First-principles data

- KRbCdSnCl₆ [R3]: SCAN (remark: doubtful: it includes the strain energy of another functional's geometry) excess enthalpy over a mechanical mixture of R-3 Rb₂CdSnCl₆ and R-3 K₂CdSnCl₆ 1.218 meV/atom